Computed values

Compound; Case; Theory; Remark; Result
amorphous ternary oxide containing indium and gallium in a mole ratio of 1 to 2; "O atom (bonded to 3 In and 1 Ga; 3.60 Å from the defect) at an O vacancy holding one H (charge -1; as H on metal; the missing O was bonded to 3 Ga; nearest metals Ga at 1.9 Å, Ga at 2.2 Å, Ga at 2.5 Å, Ga at 2.5 Å and Ga at 2.9 Å)"; LAK on r2SCAN geometries; "such values missed their lab check; a learned potential made the glass; metals trap two of the electrons, and in HSE06 such forms are almost never as stable as charge +1; includes a lasting rearrangement of the glass"; ¹⁷O quadrupolar coupling constant C_Q 2.66 MHz
amorphous ternary oxide containing gallium and zinc in a mole ratio of 5 to 1; "O atom (bonded to 2 Ga and 1 Zn; 2.53 Å from the defect) at interstitial H (charge -1; as H on metal; nearest metals Zn at 1.7 Å, Ga at 1.7 Å, Ga at 2.6 Å, Ga at 2.6 Å and Ga at 3.3 Å)"; LAK on r2SCAN geometries; "such values missed their lab check; a learned potential made the glass; usually not the lowest form at this charge"; ¹⁷O quadrupolar coupling constant C_Q 4.70 MHz
amorphous ternary oxide containing gallium and zinc in a mole ratio of 1 to 2; "O atom (bonded to 2 Ga and 2 Zn; 3.63 Å from the defect) at an O vacancy holding two H (charge +2; as one H on metal and a hydroxyl; the missing O was bonded to 1 Ga and 3 Zn; nearest metals Ga at 1.7 Å, Zn at 2.1 Å, Zn at 2.3 Å, Zn at 2.9 Å and Ga at 3.4 Å)"; r²SCAN; "such values missed their lab check; a learned potential made the glass"; "¹⁷O quadrupolar coupling constant C_Q -2.37 MHz; quadrupole asymmetry parameter η 0.81"
amorphous ternary oxide containing indium and zinc in a mole ratio of 1 to 2; "O atom (neighbours In at 2.10 Å (which has 6 O), In at 2.16 Å (5 O), In at 2.17 Å (6 O); 3.9 Å from the defect) at an O vacancy holding one H (charge -1; as H on metal; the missing O was bonded to 1 In and 3 Zn; nearest metals Zn at 1.9 Å, Zn at 2.1 Å, In at 2.3 Å, Zn at 2.4 Å and Zn at 2.8 Å)"; HSE06 on r2SCAN geometries; "such values missed their lab check; a learned potential made the glass; it may ionize in a larger cell; metals trap two of the electrons, and in HSE06 such forms are almost never as stable as charge +1; the sign means little, as η is near 1"; "¹⁷O quadrupolar coupling constant C_Q -3.77 MHz; quadrupole asymmetry parameter η 0.95"
In-Ga-Zn oxide (amorphous, 1:4:1 metal atomic ratio); "O atom (bonded to 1 In, 1 Ga and 1 Zn; 3.06 Å from the defect) at an O vacancy (charge 0; the missing O was bonded to 1 In, 1 Ga and 1 Zn; nearest metals Ga at 1.5 Å, In at 1.8 Å, Zn at 2.5 Å, Ga at 3.3 Å and Ga at 3.5 Å)"; r²SCAN; "such values missed their lab check; a learned potential made the glass"; "¹⁷O quadrupolar coupling constant C_Q 5.36 MHz; quadrupole asymmetry parameter η 0.50"
In-Ga-Zn oxide (amorphous, 5:1:6 metal atomic ratio); "O atom (bonded to 1 In and 2 Ga; 3.23 Å from the defect) at an O vacancy (charge 0; the missing O was bonded to 2 In and 2 Zn; nearest metals In at 1.8 Å, In at 1.9 Å, Zn at 2.0 Å, Zn at 2.6 Å and Ga at 3.7 Å)"; LAK on r2SCAN geometries; "such values missed their lab check; a learned potential made the glass"; ¹⁷O quadrupolar coupling constant C_Q 3.74 MHz
amorphous In-Ga oxide (In:Ga = 1:1); "O atom (bonded to 2 In and 1 Ga; 2.95 Å from the defect) at an O vacancy (charge +2; the missing O was bonded to 3 In and 1 Ga; nearest metals In at 2.1 Å, Ga at 2.2 Å, In at 2.3 Å, In at 2.6 Å and Ga at 3.4 Å)"; HSE06 on r2SCAN geometries; "such values missed their lab check; a learned potential made the glass"; ¹⁷O quadrupolar coupling constant C_Q 5.24 MHz
amorphous ternary oxide containing indium and gallium in a mole ratio of 1 to 5; "O atom (bonded to 1 In and 2 Ga; 3.31 Å from the defect) at interstitial H (charge -1; as a hydroxyl; nearest metals Ga at 2.5 Å, Ga at 2.5 Å, Ga at 2.6 Å, Ga at 2.6 Å and Ga at 2.9 Å)"; r²SCAN; "such values missed their lab check; a learned potential made the glass; metals trap two of the electrons, and in HSE06 such forms are almost never as stable as charge +1; includes a lasting rearrangement of the glass"; "¹⁷O quadrupolar coupling constant C_Q 5.15 MHz; quadrupole asymmetry parameter η 0.80"
amorphous In-Ga-Zn oxide (In:Ga:Zn = 1:2:1); O atom (bonded to 1 In, 1 Ga and 2 Zn at 1.86 to 2.15 Å), defect-free, quenched sample 5; LAK on r2SCAN geometries; "such values missed their lab check; a learned potential made the glass"; ¹⁷O quadrupolar coupling constant C_Q -2.82 MHz
amorphous ternary oxide containing indium and zinc in a mole ratio of 2 to 1; O atom (bonded to 2 In and 2 Zn at 1.90 to 2.46 Å), pristine, quenched model 8; r2SCAN with semicore states; "such values missed their lab check; a learned potential made the glass"; ¹⁷O quadrupolar coupling constant C_Q 3.19 MHz
In-Ga-Zn oxide (amorphous, 2:1:2 metal atomic ratio); O atom (bonded to 1 In and 2 Zn at 1.94 to 2.07 Å), pristine, quenched model 5; r2SCAN with semicore states; "such values missed their lab check; a learned potential made the glass"; ¹⁷O quadrupolar coupling constant C_Q -2.18 MHz
In-Ga-Zn oxide (amorphous, 1:3:6 metal atomic ratio); "O atom (bonded to 1 In and 3 Zn; 2.99 Å from the defect) at an O vacancy with one H 4.2 Å away (charge -1; as H on metal; the missing O was bonded to 1 Ga and 3 Zn; the metals nearest to the vacant site are Zn at 1.4 Å, Zn at 1.4 Å, Zn at 1.6 Å, Zn at 3.4 Å and Zn at 3.4 Å)"; r²SCAN; "such values missed their lab check; a learned potential made the glass; metals trap two of the electrons, and in HSE06 such forms are almost never as stable as charge +1; the sign means little, as η is near 1"; "¹⁷O quadrupolar coupling constant C_Q -1.93 MHz; quadrupole asymmetry parameter η 0.98"
amorphous ternary oxide containing indium and zinc in a mole ratio of 5 to 1; "O atom (bonded to 4 In; 3.49 Å from the defect) at an O vacancy with one H 2.1 Å away (charge -1; as H on metal; the missing O was bonded to 3 In; the metals nearest to the vacant site are In at 1.7 Å, In at 1.8 Å, In at 2.2 Å, In at 3.6 Å and In at 3.9 Å)"; LAK on r2SCAN geometries; "such values missed their lab check; a learned potential made the glass; the structure isn't a minimum in HSE06; metals trap two of the electrons, and in HSE06 such forms are almost never as stable as charge +1"; ¹⁷O quadrupolar coupling constant C_Q 2.79 MHz
non-crystalline InGaZnO4; "O atom (bonded to 2 In, 1 Ga and 1 Zn; 3.78 Å from the defect) at an O vacancy holding one H (charge -1; as H on metal; the missing O was bonded to 1 In, 2 Ga and 1 Zn; nearest metals Ga at 1.5 Å, Zn at 1.7 Å, In at 2.4 Å, Ga at 2.5 Å and Ga at 2.9 Å)"; r²SCAN; "such values missed their lab check; a learned potential made the glass; it may ionize in a larger cell; metals trap two of the electrons, and in HSE06 such forms are almost never as stable as charge +1"; "¹⁷O quadrupolar coupling constant C_Q -3.70 MHz; quadrupole asymmetry parameter η 0.11"
In-Ga-Zn oxide (amorphous, 3:2:1 metal atomic ratio); "O atom (bonded to 1 In, 1 Ga and 2 Zn; 2.82 Å from the defect) at interstitial H (charge +1; as a hydroxyl; nearest metals Zn at 2.4 Å, Ga at 2.5 Å, Zn at 2.5 Å, In at 2.9 Å and In at 3.1 Å)"; LAK on r2SCAN geometries; "such values missed their lab check; a learned potential made the glass"; ¹⁷O quadrupolar coupling constant C_Q -2.90 MHz
amorphous ternary oxide containing gallium and zinc in a mole ratio of 2 to 1; "O atom (bonded to 2 Ga and 1 Zn; 3.17 Å from the defect) at an O vacancy (charge 0; the missing O was bonded to 2 Ga and 1 Zn; nearest metals Ga at 1.4 Å, Zn at 1.7 Å, Ga at 1.8 Å, Zn at 3.3 Å and Ga at 3.5 Å)"; HSE06 on r2SCAN geometries; "such values missed their lab check; a learned potential made the glass"; ¹⁷O quadrupolar coupling constant C_Q 4.81 MHz
amorphous In-Ga-Zn oxide (In:Ga:Zn = 2:3:1); "O atom (bonded to 2 Ga and 1 Zn; 3.76 Å from the defect) at an O vacancy holding one H (charge +1; as H on metal; the missing O was bonded to 2 Ga and 1 Zn; nearest metals Ga at 1.7 Å, Zn at 2.2 Å, Ga at 2.2 Å, Zn at 2.8 Å and Ga at 3.2 Å)"; LAK on r2SCAN geometries; "such values missed their lab check; a learned potential made the glass; includes a lasting rearrangement of the glass"; ¹⁷O quadrupolar coupling constant C_Q 3.78 MHz
amorphous ternary oxide containing indium and gallium in a mole ratio of 3 to 1; O atom (bonded to 1 In and 2 Ga at 1.93 to 2.04 Å), pristine, quenched model 5; r2SCAN with semicore states; "such values missed their lab check; a learned potential made the glass"; ¹⁷O quadrupolar coupling constant C_Q 5.16 MHz
amorphous ternary oxide containing indium and zinc in a mole ratio of 1 to 1; "O atom (bonded to 2 In and 2 Zn; 2.89 Å from the defect) at interstitial H (charge -1; as a hydroxyl; nearest metals In at 2.6 Å, Zn at 2.6 Å, In at 2.6 Å, In at 2.9 Å and Zn at 2.9 Å)"; LAK on r2SCAN geometries; "such values missed their lab check; a learned potential made the glass; metals trap two of the electrons, and in HSE06 such forms are almost never as stable as charge +1; includes a lasting rearrangement of the glass"; ¹⁷O quadrupolar coupling constant C_Q -2.05 MHz
non-crystalline Ga2O3; "O atom (neighbours Ga at 1.84 Å (which has 4 O), Ga at 1.89 Å (5 O), Ga at 2.13 Å (5 O); 2.47 Å from the defect) at an O vacancy with one H 2.9 Å away (charge -1; as H on metal; the missing O was bonded to 3 Ga; the metals nearest to the vacant site are Ga at 1.3 Å, Ga at 1.6 Å, Ga at 2.6 Å, Ga at 3.5 Å and Ga at 3.5 Å)"; LAK on r2SCAN geometries; "such values missed their lab check; a learned potential made the glass; metals trap two of the electrons"; "¹⁷O quadrupolar coupling constant C_Q -2.80 MHz; quadrupole asymmetry parameter η 0.86"
amorphous ternary oxide containing gallium and zinc in a mole ratio of 1 to 1; "O atom (bonded to 1 Ga and 3 Zn; 2.91 Å from the defect) at an O vacancy (charge 0; the missing O was bonded to 1 Ga and 3 Zn; nearest metals Zn at 1.6 Å, Ga at 1.6 Å, Zn at 1.8 Å, Ga at 3.0 Å and Zn at 3.0 Å)"; LAK on r2SCAN geometries; "such values missed their lab check; a learned potential made the glass"; ¹⁷O quadrupolar coupling constant C_Q 2.35 MHz
amorphous ternary oxide containing indium and zinc in a mole ratio of 1 to 3; O atom (bonded to 1 In and 3 Zn at 1.95 to 2.28 Å) (the lower in coupling of 2 such), pristine, quenched model 5; r2SCAN with semicore states; "such values missed their lab check; a learned potential made the glass"; ¹⁷O quadrupolar coupling constant C_Q 2.80 MHz
amorphous ternary oxide containing gallium and zinc in a mole ratio of 1 to 5; O atom (bonded to 1 Ga and 3 Zn at 1.86 to 2.15 Å), pristine, quenched model 3; LAK on r2SCAN geometries; "such values missed their lab check; a learned potential made the glass"; ¹⁷O quadrupolar coupling constant C_Q 2.93 MHz
amorphous ternary oxide containing indium and zinc in a mole ratio of 1 to 5; "O atom (bonded to 3 In and 1 Zn; 3.24 Å from the defect) at interstitial H (charge +1; as a hydroxyl; nearest metals Zn at 2.4 Å, Zn at 2.4 Å, Zn at 2.6 Å, Zn at 2.6 Å and In at 2.7 Å)"; r²SCAN; "such values missed their lab check; a learned potential made the glass"; "¹⁷O quadrupolar coupling constant C_Q 1.52 MHz; quadrupole asymmetry parameter η 0.67"